Computed values

- Pb3PdCa3Li2 [P-6m2]: r2SCAN volume 25 Å³ per atom
- PbLa3BiO4(SO4)S2 [Cc]: r2SCAN volume 18 Å³ per atom